Calculated properties

With r2SCAN+rVV10, we obtain for the reaction O-H* + O-Ga(NMe2)2* → (O)2Ga(NMe2)* + HNMe2 (later ligand exchange; following O-H* + Ga(NMe2)3 → O-Ga(NMe2)2* + HNMe2; the grafted Ga is bonded to one O and one OH of the surface) on hydroxylated β-Ga2O3(010), with 5.8 terminal OH and 5.8 bridging OH per nm² (1.37 nm² cell) (remark: other bonds change too) a zero-point correction to the activation barrier (from an intermediate) of 0.02 eV and a zero-point correction to the reaction energy (to the separated products) of 0.02 eV.

With LAK ΔSCF on r2SCAN geometries, we obtain for an O atom (of a hydroxyl; neighbours In at 2.25 Å (which has 6 O), In at 2.25 Å (6 O), In at 2.63 Å (6 O); H at 0.972 Å; 0.97 Å from the defect) at interstitial H (charge +1; as a hydroxyl; nearest metals Ga at 2.5 Å, In at 2.5 Å, In at 2.6 Å, In at 2.6 Å and In at 3.1 Å) in indium gallium oxide (amorphous, 3 In per 1 Ga) (remark: a learned potential made the glass; without the cell's charged background, about 0.2 eV higher per unit of positive charge) a core-level O 1s binding-energy shift (relative to its element's mean in the defect-free film) of 1.72 eV.

Calculations on rock-salt MgO with 2 Zn for Mg in 16 formula units (one quasi-random cell, stress-free, space group Fmmm) with DFT (PBEsol) (remark: not checked against measurements) yield a lowest zone-center optical phonon (32-atom cell, no LO-TO splitting) of 156 cm-1 and a highest zone-center optical phonon (32-atom cell, no LO-TO splitting) of 573 cm-1.

With r2SCAN molecular dynamics, we obtain for the recoil ejection of TiH from the surface of initially clean TiN(100) with 5.6 H atoms added per nm² (TiH launched outward along the surface normal with 8.847 eV, all its atoms moving at one velocity, 4 Ti-N and 1 Ti-H surface bonds, Ti 2.19 Å below the highest atom, 0.71 nm² cell at 0 K, single run) a magnetic moment within the TiH's atomic spheres (at 102.74 fs) of 2.05 μB and a magnetic moment within the TiH's atomic spheres (at 131.24 fs) of 2.07 μB.

Calculations on the recoil ejection of AlF from the surface of non-crystalline Al2O3 with F, in reconstructed form (1.11 nm² cell, 0 K, one simulation of a 18.28 eV kick along the outward normal to the whole AlF unit, which is anchored by 3 Al-O bonds and whose Al sits 1.40 Å below the top atom) with r2SCAN molecular dynamics (remark: a learned potential made the glass) yield a kinetic energy of the AlF along the normal (at 62.06 fs) of 2.98 eV and a kinetic energy of the AlF along the normal (at 76.72 fs) of 2.47 eV.

With HSE06 hybrid DFT, we obtain for Be on Si's site next to Mg on Si's site in 4H-SiC [P63mc] (4H polytype, charge 0, spin 1, on the hexagonal site of Si and the hexagonal site of Si, about C1 symmetry, nucleus: Mg with 4 C at 2.13 to 2.16 Å, part of the defect, 2.13 Å from the atom with the most spin) (remark: may be spin-contaminated; the isotropic part lacks core polarization) an isotropic ²⁵Mg hyperfine coupling a of 11.6 MHz and an axial ²⁵Mg hyperfine coupling b (A∥ = a + 2b) of 0.65 MHz.

With r2SCAN meta-GGA, we obtain for a Ga atom (with a share of the trapped electrons; neighbours O at 1.85, 2.01 and 2.08 Å; nearest metal Zn at 2.57 Å; 1.59 Å from the defect) at an O vacancy with one H 2.1 Å away (charge -1; as H on metal; the missing O was bonded to 1 In, 1 Ga and 1 Zn; the metals nearest to the vacant site are Zn at 1.5 Å, Ga at 1.6 Å, In at 2.4 Å, Ga at 3.1 Å and Zn at 3.3 Å) in amorphous phase of In-Ga-Zn-O with 1:3:2 cation stoichiometry (remark: such values missed their lab check; a learned potential made the glass; the structure isn't a minimum in HSE06; metals trap two of the electrons, and in HSE06 such forms are almost never as stable as charge +1) a quadrupole coupling C_Q of ⁷¹Ga of -29.0 MHz and a field-gradient asymmetry η of 0.59.

Calculations on the product complex of the gas-phase ligand exchange Ni(CH2CHCH2)Cp + SiH(CH3)3 → NiHCp + Si(CH2CHCH2)(CH3)3 (singlet spin state) with ωB97X-D3(BJ) yield a Ni-C distance (bond that the reaction breaks) of 1.98 Å, a Ni-C Mayer bond order (bond that the reaction breaks) of 1.26, a Si-H distance (bond that the reaction breaks) of 3.56 Å, a Si-H Mayer bond order (bond that the reaction breaks) of 0.00, a Ni-H distance (bond that the reaction forms) of 1.44 Å and a Ni-H Mayer bond order (bond that the reaction forms) of 0.91.

With RPBE on rescaled r2SCAN geometries, we obtain for interstitial I in HfN [Fm-3m] (I takes a site of N and pushes that atom out, under 1 bar of I2, if no compound forms) (remark: not checked against measurements; the lowest interstitial has a host atom off its site, which may take a high barrier to reach; the small cell strains the interstitial, raising its energy) a log10 of the solubility in I atoms per host atom (100 °C) of -188.8, a log10 of the solubility in I atoms per host atom (400 °C) of -106.6 and a log10 of the solubility in I atoms per host atom (800 °C) of -68.5.

With LAK + Landauer transport, we obtain for Mg at the Σ5 (210)[001] symmetric tilt grain boundary in fcc Al (substituting for Al, 2.8 solute atoms per nm²) (remark: the same calculation in r2SCAN missed its lab check on pure metals' clean boundaries; may not be converged) a specific resistance added to the clean boundary's of 0.123 fΩ m², a specific resistance of 0.572 fΩ m², a mean electron reflection probability of 44.2 % and a Landauer conductance per area of 0.7722 ×10¹⁵ S/m².

With HISS, we obtain for a Fe_Ga-F_i pair in wurtzite gallium nitride [P6_3mc, #186] (overall spin moment 3 μB when the defect charge is +1, 4 μB when it is 0, metastable arrangement when it is +1) (remark: the same atoms are lower as another defect; the pair isn't bound at some charges) a mass-weighted displacement ΔQ between the charge states (+1/0) of 2.42 amu^½ Å and a largest displacement of an atom between the charge states (+1/0) of 0.21 Å.

Calculations on boundary diffusion of Ta along the commensurate (coincidence) Rh(111)/3C-SiC(111) interface, Si termination (periodic interface cell with 4:3 surface cells, 30° between the lattices, SiC strain 0.7% × 0.7%) with r2SCAN meta-GGA (remark: this method missed its lab check; an idealized interface) yield a segregation energy from its most stable site in bulk Rh (negative if bound) of -0.11 eV.

Calculations on randomly distributed Rh_Ni substitutional defects in nickel monosilicide [Pnma, #62] (6% of Ni sites, equivalent to 3.1 per 100 total lattice sites) with DFT (PBEsol) yield a density of states at the Fermi level of 0.27 states/(eV atom).

Calculations on an O atom (bonded to 1 In and 3 Zn; 3.17 Å from the defect) at interstitial H (charge -1; as H on metal; nearest metals Zn at 1.7 Å, Zn at 1.9 Å, In at 2.3 Å, Zn at 2.5 Å and Zn at 3.1 Å) in amorphous phase of In-Ga-Zn-O with 5:1:6 cation stoichiometry with LAK on r2SCAN geometries (remark: such values missed their lab check; a learned potential made the glass; usually not the lowest form at this charge; includes a lasting rearrangement of the glass) yield a quadrupole coupling C_Q of ¹⁷O of -1.67 MHz.

Calculations on an ordered monolayer of the amine C18H39N (R-NH2 → RNH2*, R = octadecyl) on unpassivated (001) face of β-Mo2N (Γ = 3.69 molecules nm⁻², 2/cell) with rev-vdW-DF2 (remark: not checked against measurements; r2SCAN+rVV10's magnetism here may be an artefact; the uncoated surface has a lower, rebuilt form) yield a reaction energy per molecule (from the uncoated surface and the gas, negative if favourable) of -2.63 eV and a reaction energy per area (from the uncoated surface and the gas, negative if favourable) of -9.7 eV/nm².

With G0W0@ωB97X-D3(BJ)//ωB97X-D3(BJ), we obtain for gaseous GeH(NH2) (name: amidohydridogermanium) a binding energy of occupied level 1 (counted from the highest, with levels of like energy grouped) of 9.1 eV, a binding energy of occupied level 2 (counted from the highest, with levels of like energy grouped) of 10.5 eV, a binding energy of occupied level 3 (counted from the highest, with levels of like energy grouped) of 12.6 eV, a binding energy of occupied level 4 (counted from the highest, with levels of like energy grouped) of 16.9 eV and a binding energy of occupied level 5 (counted from the highest, with levels of like energy grouped) of 17.4 eV.

Calculations on the aqueous cleavage of the Si-Si bond of SiH(SiH3)2-SiH3 (a cluster model of silicon) by HF2⁻ (no further explicit waters, etchant at 1 mol/L, direct path with no adduct) with r2SCAN-D4/SMD//B3LYP-D4 (remark: this method missed its lab check; B3LYP-D4 and ωB97M-V disagree, so the saddle may be misplaced; a lower path may exist; with so few waters the barrier may be far off) yield a Gibbs energy barrier at 25 °C (largest rise from the reactants or any minimum reached first) of 87.1 kJ/mol and a log10 of the Eyring rate per bond in s⁻¹ (25 °C, 1 mol/L of etchant) of -2.5.

With HISS, we obtain for vacant O site near the boundary between HfO2 and GaN(0001) (interface 2 between GaN (N face, (000-1)) and amorphous HfO2, 1.9 Å into the HfO2, 2 Hf nearest neighbours) (remark: one site in one model; the same calculation in HSE06 missed its lab check) an effective correlation energy U (charge 0) of 0.08 eV and an effective correlation energy U (charge -1) of 0.38 eV.

With ωB97X-D3(BJ), we obtain for the transition state of the gas-phase protolysis Si(CH3)3(N(CH3)2) + CH3CH2OH → Si(CH3)3(OCH2CH3) + HN(CH3)2 (singlet path) a Si-N distance (breaking bond) of 1.88 Å, a Si-N Mayer bond order (breaking bond) of 0.77, a H-O distance (breaking bond) of 1.37 Å, a H-O Mayer bond order (breaking bond) of 0.33, a Si-O distance (forming bond) of 2.27 Å and a Si-O Mayer bond order (forming bond) of 0.38.

With r2SCAN+rVV10, we obtain for tetragonal (P42/nmc) HfO2 with C on 1.56% of the anion sites and compensating vacancies on 1.56% of the O sites (stress-free, Hf32CO62 cell) (remark: the tetragonal cell is distorted, and is tetragonal only on average; the cell is held, and may deform if free; the atoms moved further after the cell was relaxed, which leaves some stress) a mean Born effective charge of Hf of 5.19 e, a mean Born effective charge of O of -2.63 e and a mean Born effective charge of C of -3.34 e.

Calculations on the ligand transfer F* + SnCl2 → Cl* + SnFCl, which hands Cl to a top Hf atom (originally bonded to 5 F and 3 O) on HfO2(-111) (monoclinic, fluorinated surface, 18.3 F/nm²) (simulation cell with a 1.31 nm² cross-section parallel to the surface) with r2SCAN+rVV10 (remark: the saddle covers only part of the step; the starting site has a lower form; the surface is metastable, as it has a lower form) yield a zero-point correction to the activation barrier (from the adsorbed state) of 0.00 eV and a zero-point correction to the transition-state energy (relative to the separated reactants) of 0.03 eV.

With HSE06 hybrid DFT, we obtain for Pt on Zr's site in monoclinic ZrO2 [P21/c] (charge +1, spin 1/2, about C1 symmetry, nucleus: Zr with 7 O at 2.04 to 2.34 Å, 2.34 Å from the atom with the most spin) (remark: hardly checked against measurements for such a metal; the isotropic part lacks core polarization) an axial ⁹¹Zr hyperfine coupling b (A∥ = a + 2b) of 0.32 MHz.

With LAK on r2SCAN geometries, we obtain for an O atom (bonded to 2 In and 1 Ga; 2.93 Å from the defect) at an O vacancy (charge 0; the missing O was bonded to 2 Ga and 1 Zn; nearest metals Ga at 1.6 Å, Zn at 1.7 Å, Ga at 2.2 Å, Ga at 2.6 Å and In at 3.3 Å) in amorphous In-Ga-Zn oxide (In:Ga:Zn = 1:4:1) (remark: such values missed their lab check; a learned potential made the glass) a quadrupole coupling C_Q of ¹⁷O of 5.56 MHz.

With HISS + one-dimensional multiphonon theory with HSE06 coupling, we obtain for Bi_La in hexagonal lanthanum oxide (total spin moment of 0 μB in the +2 charge state and 1 μB in the +1 charge state) (remark: one charge is never the lowest (negative U); one vibration describes it poorly; the host also self-traps holes; such values missed their lab check badly, and real capture can be far faster) a direct multiphonon capture cross-section at 300 K (hole capture at charge +1) of 8e-17 cm².